Calculated properties

Compound	Space group	System	Theory	Remark	E$_{form}$ [eV atom⁻¹]
SnAlTi$_6$	P$\bar{6}$m2	(1+1) SL	r2SCAN+SOC	doubtful: it includes the strain energy of another functional's geometry	-0.31
SiS2	-	sheet	MS1	doubtful: it includes the strain energy of another functional's geometry	-0.57
SrBaC$_4$	Cm	(1+1) SL	r²SCAN	-	-0.18
SnW$_3$	Pm$\bar{3}$n	-	AM05	-	0.32
Hf2ZrN	Cmmm	-	GGA-PBEsol	-	-1.06
Ru2CuAl2	I4mm	-	r2SCAN+rVV10	doubtful: it includes the strain energy of another functional's geometry	-0.38
ZrPdCuIn	P42/mmc	-	GGA-PBEsol	-	-0.50
LiNbO3-type ZnGeO$_3$	R3c	-	PBEsol+D3	doubtful: it includes the strain energy of another functional's geometry	-1.67
Al$_2$IrLu	Cmcm	-	MACE-MPA-0 (machine-learned potential)	-	-0.86
GaInV$_4$C$_2$	P$\bar{6}$m2	(1+1) SL	r²SCAN	-	-0.53
Ni$_4$PdCoFe$_2$	Pmma	(2+2) SL	GGA-PBEsol	-	-0.05
W$_3$V	Immm	-	r²SCAN	-	-0.09
InAl2NP2	P3m1	-	optB88-vdW	doubtful: it includes the strain energy of another functional's geometry	-0.55
ScAlTe2	P-6m2	2 + 2 superlattice	PET-OMat-S (machine-learned potential)	-	-0.66
Mo2IrCo	I4/mmm	-	LDA	doubtful: it includes the strain energy of another functional's geometry	-0.17
Li$_2$SrO$_2$	I4$_1$/amd	-	MACE-MPA-0 (machine-learned potential)	-	-2.10